crystal, symmetry, system, theory, remark, result
W5Nb, Cmmm, under 3 GPa, PBEsol, -, maximum first-shell bond length around tungsten 3.204 Å; volumetric strain -0.994 %
ordered Hf0.25Ti0.75Se2, I-42m, -, GFN1-xTB (tight binding), doubtful, softest optical mode frequency at q = 0 (negative if unstable) 66.35 cm-1
GdY2N3, P-3m1, -, WC, -, maximum site-projected spin moment 6.940 μB
SiSn, Fm-3m, -, GFN1-xTB (tight binding), -, volume 19.6 Å^3/atom